First-principles data

ωB97M-V/C-PCM//B3LYP-D4 run on the aqueous cleavage of the Ga-O bond of Ga(OH)2(H2O)-OZn(OH)(H2O)2 (a cluster model of an oxide of In, Ga, Zn or Sn, such as IGZO or ITO) by acid hydrolysis with H3O⁺, 3 further explicit waters, etchant at 1 mol/L, hydrolysis (remark: this method missed its lab check; the change with temperature is unreliable; the metal has fewer neighbors than in many solids, so may react far more easily than its film; the metal may hold too few waters; ωB97M-V's barriers on metals are below measured ones; forms with a further bridge, which can be much lower, were left out) finished: log10 of the Eyring rate per bond in s⁻¹ (80 °C, 1 mol/L of etchant) = 1.4, log10 of the Eyring rate per bond in s⁻¹ (160 °C, 1 mol/L of etchant) = 3.4
LC-ωPBE-D3(BJ)/SMD//B3LYP-D4 run on wet-chemical oxidation of the Si-H bond in a Si(GeH3)2(OH)-H cluster representing SiGe by aqueous HO2⁻, reactants plus 3 explicit H2O, etchant conc. 1 M, multistep oxidative route (remark: this method missed its lab check; the change with temperature is unreliable) finished: log10 of the Eyring rate per bond in s⁻¹ (80 °C, 1 mol/L of etchant) = -1.4
ωB97M-V/C-PCM//B3LYP-D4 run on splitting of the germanium–hydrogen bond of GeH2(SiH3)–H (a cluster mimicking SiGe) by solvent water, in neat water with 3 additional explicit waters, direct route without adduct formation (remark: this method missed its lab check; the change with temperature is unreliable; ωB97M-V's barriers for Ge and SiGe are far above those from measured etch rates) finished: log10 of the Eyring rate per bond in s⁻¹ (80 °C, in pure water) = -18.1, log10 of the Eyring rate per bond in s⁻¹ (160 °C, in pure water) = -13.9
LC-ωPBE-D3(BJ)/SMD//B3LYP-D4 run on the aqueous cleavage of the Si-Ge bond of Si(GeH3)2(OH)-GeH3 (a cluster model of SiGe) by HF, 3 further explicit waters, etchant at 1 mol/L, associative path (remark: this method missed its lab check; the change with temperature is unreliable; ωB97M-V's barriers for Ge and SiGe are far above those from measured etch rates) finished: log10 of the Eyring rate per bond in s⁻¹ (80 °C, 1 mol/L of etchant) = -2.3